Simulation summary

With r2SCAN+rVV10, we obtain for Ba2La8Al2Sb2O3 (No. 123) a V/N of 28.1 Å³/atom.

Calculations on BaScS2 (No. 166) with r²SCAN yield a bulk modulus B0 of 70 GPa.